CH4* → CH3* + H* on Ru(10-15) | rev-vdW-DF2 (remark: not checked against measurements) | ΔEr (each adsorbed species calculated separately): -0.51 eV